1. Ag$_{2}$Cu$_{5}$ (space group R$\bar{3}$m, no. 166): PBEsol density of states within about 0.2 eV of the Fermi level 0.290 states/eV per atom, shear modulus (Hill average) 44.61 GPa, Young's modulus (Hill average) 121.5 GPa, energy relative to the I4/mmm structure 42.11 meV/atom, Poisson's ratio (Hill average) 0.362, longitudinal speed of sound in a polycrystal 4.614 km/s
2. Zr4GaSi (space group I422): HSE06 density of states within about 0.2 eV of the Fermi level 0.585 states/eV per atom, shear modulus (Hill average) 82.85 GPa, Young's modulus (Hill average) 202.6 GPa, elastic constant C11 205.9 GPa, elastic constant C12 65.55 GPa, elastic constant C13 79.20 GPa